Simulation summary

When a Ga atom (bonded to 4 O; 3.68 Å from the defect) at an O vacancy holding one H (charge +1; as H on metal; the missing O was bonded to 2 In and 1 Ga; nearest metals Ga at 1.5 Å, In at 2.2 Å, In at 2.7 Å, Ga at 3.5 Å and Ga at 3.6 Å) in amorphous InGaZnO4 (cooled at 270 K/ps) is calculated with r2SCAN meta-GGA (remark: not checked against measurements; a learned potential made the glass; without the cell's charged background, about 0.2 eV higher per unit of positive charge; with the core hole its sign may differ), the initial-state contribution to the Ga 1s binding energy shift from the average over Ga atoms in the defect-free film is -0.07 eV and the change in the atom's initial-state Ga 1s binding energy on introducing the defect is -0.34 eV.